Computed values

compound & case & functional & remark & m_opp,max within the PAW sphere [μB] & magnitude of the largest atomic moment in its PAW sphere [μB] \\
\hline
one hydrogen atom on free-standing single-layer hexagonal BN containing a single boron vacancy & position: landing site & rev-vdW-DF2 on r2SCAN+rVV10 geometries & - & 0.52 & 0.52 \\
single CH4 molecule on free-standing graphene with a 6-atom ring vacancy & dissociative chemisorption state & RPBE-D3(0) on r2SCAN+rVV10 geometries & one such state, which may not be the lowest & 0.52 & 0.52 \\